Calculated properties

Within ωB97M-V//ωB97X-D3(BJ), the reactant complex of the gas-phase silylation SnCl2 + SiH2Cl2 → Sn(SiHCl2)Cl + HCl (singlet) (remark: not checked against measurements) is found to have an enthalpy at 298 K relative to the separated reactants of -28.5 kJ/mol. Within PBE0-D3(BJ)/SMD//B3LYP-D4, the Si–N bond-breaking reaction in the etching of SiCN by aqueous HF₂⁻ with NH₄⁺, modeled by the Si(CH₃)₃-NHSiH₃ cluster (3 extra explicit H2O, [preassociated etchant] = 1 M, direct route, no adduct) (remark: this method missed its lab check; ωB97M-V's Si-N barriers are far below those from measured etch rates) is found to have a Gibbs energy barrier at 25 °C (largest rise from the reactants or any minimum reached first) of 67.2 kJ/mol and a log10 of the Eyring rate per bond in s⁻¹ (25 °C, 1 mol/L of preassociated etchant) of 1.0. fluorine in-diffusion at Cu(111) (5.9 at./nm² of adsorbed F (3 per simulation cell), surface-to-subsurface migration of the weakest-bound atom between its most stable sites, final depth up to 2.15 Å, others as surface spectators) was studied in RPBE on rescaled rev-vdW-DF2 geometries (remark: not checked against measurements; a lower route may have been missed; the saddle leads to a state with another adatom moved), where its overall barrier (without zero-point energy) equals 2.31 eV. A free-standing 2.39 nm thick (110) film of ScAl (Pm-3m) (10-layer slab at 300 K, current in the [001] direction) was studied in r2SCAN (remark: not checked against measurements), where its ballistic conductance per width equals 11.7 G₀/nm, its ballistic conductance per cross-sectional area equals 0.380 ×10¹⁵ S/m², its ratio to the bulk's ballistic conductance per area equals 1.00 and its ratio to the bulk's conductivity (at the same constant relaxation time) equals 0.903. The ligand transfer F* + SOCl2 → Cl* + SOFCl, which hands Cl to a top Zn atom (originally bonded to 5 F) on (110) surface of ZnF₂ (periodic surface cell, 1.65 nm² in area) was studied in transition-state theory on ωB97M-V//r²SCAN+rVV10 (remark: r2SCAN+rVV10 missed its lab check on barriers; a lower path may exist), where its log10 of the rate of crossing the barrier in s⁻¹ (from the gas at 1 Torr, per free site, 150 °C) equals 1.5, its log10 of the rate of crossing the barrier in s⁻¹ (from the gas at 1 Torr, per free site, 250 °C) equals 1.4, its log10 of the rate of crossing the barrier in s⁻¹ (from the gas at 1 Torr, per free site, 350 °C) equals 1.3, its log10 of the rate constant of crossing the barrier in s⁻¹ (from the adsorbed state, 150 °C) equals 3.0, its log10 of the rate constant of crossing the barrier in s⁻¹ (from the adsorbed state, 250 °C) equals 5.0 and its log10 of the rate constant of crossing the barrier in s⁻¹ (from the adsorbed state, 350 °C) equals 6.3. A N substitutional on O adjacent to a Ta substitutional on Hf in monoclinic hafnia (P2₁/c) (charge 0, on the O site with 4 Hf at 2.14 to 2.25 Å, atom: Ta with 1 N at 1.97 Å and 6 O at 1.98 to 2.23 Å, part of the defect) was studied in r²SCAN ΔSCF (remark: such values missed their lab check, which had only other elements; the frozen core may make Ta's shifts 10 to 20% too large), where its core-level Ta 4f binding-energy shift (relative to Ta on Hf's site at charge +1) equals -0.89 eV, its initial-state part of the Ta 4f shift (relative to Ta on Hf's site at charge +1) equals -0.77 eV and its final-state (screening) part of the Ta 4f shift (relative to Ta on Hf's site at charge +1) equals -0.12 eV. Within harmonic transition-state theory on r²SCAN+rVV10//rev-vdW-DF2, the reaction WOF₄(a) + H(a) → WOF₃(a) + HF(a) on Si-terminated (112) tetragonal WSi₂ precovered to 7.2 H per nm² (slab area 1.24 × 10⁻¹⁴ cm² per cell) (remark: the same calculation in rev-vdW-DF2 missed its lab check on clean surfaces' barriers; the layer rearranges into a higher form than its reference, and a lower one may exist; may be too fast, as any rise to the separated fragments isn't counted) is found to have a log10 of the forward rate constant in s⁻¹ (200 °C, per site at unit coverages) of -1.5, a log10 of the forward rate constant in s⁻¹ (300 °C, per site at unit coverages) of 1.1 and a log10 of the forward rate constant in s⁻¹ (400 °C, per site at unit coverages) of 2.9. An N atom (in a molecule with no bond to the surface; bonded to H and 2 C; accepting an H bond from O, donating an H bond to O) of intact adsorbed HNEtMe on OH-terminated α-cristobalite SiO₂(101) bearing 4.9 single Si–OH groups per square nanometer (adsorbate coverage of 0.61 per nm²) was studied in HSE06 ΔSCF on r²SCAN+rVV10 geometries (remark: its lab check passed, but had no case like this; at best metastable, as a reacted form is lower), where its core-level N 1s binding energy (from the vacuum level of the adsorbate-free surface, calibrated to one measured line) equals 405.48 eV. an α-In₂Se₃-structured AlInS₂Se monolayer ordered S-Al-Se-In-S from its bottom face (initialized polar with the tetrahedrally coordinated metal underneath the octahedrally coordinated one, then relaxed) was studied in r²SCAN+rVV10 (remark: not checked against measurements; another form is lower than the polar one), where its Al-Se distance (Al with 4 neighbors) equals 2.29 Å, its Al-S distance (Al with 4 neighbors) equals 2.37 Å, its In-S distance (In with 6 neighbors) equals 2.51 Å and its In-Se distance (In with 6 neighbors) equals 2.82 Å. H interstitial near the amorphous HfO₂/amorphous In₂O₃ interface (0.6 Å from interface 1 in a-In₂O₃, bonded to 1 O for q = +1 and to 2 Hf + 1 In for q = -1) was studied in r2SCAN (remark: one site in one model; shallow levels aren't counted; its depth differs with its charge), where its stable charge across the gap of amorphous In2O3 equals 1 e. Within r2SCAN, InAlP₂ (P-4m2) doped with cadmium to 3.4×10²⁰ cm⁻³ (3.12% of the indium sites) (ordered alloy, neutral dopants in a periodic supercell, undoped r2SCAN lattice parameters, without SOC) (remark: not checked against measurements) is found to have a Fermi level below the valence band edge (undoped host with as many holes in rigid bands) of 0.151 eV and a density of states at the Fermi level (undoped host with as many holes in rigid bands) of 4.2e+21 per eV per cm³. Be-substituted polar orthorhombic ZrO₂ with Be on 3.12% of cation sites and 1.56% of the O sites vacant to compensate it ((111) layer under equibiaxial strain of -2%, one Zr₃₁BeO₆₃ special quasi-random cell, domain-wall-free switching through Pbcm with oxygen displaced across the cation layers) was studied in r2SCAN (remark: the same calculation in r2SCAN+rVV10 missed its lab check; real films switch at far lower fields), where its intrinsic coercive field from the path's steepest slope (forward) equals 20.2 MV/cm and its intrinsic coercive field from the path's steepest slope (backward) equals 12.8 MV/cm.